Simulation summary

Crystal  Space group  System  Functional  Remark  Ni–O nearest-neighbour bond length for charge 0 [Å]  off-center distance of the Ni dopant, charge state 0 [Å]
ZrSiO$_{4}$  #141  Ni on the Si site  DFT-r2SCAN  this charge state isn't settled  1.74  0.00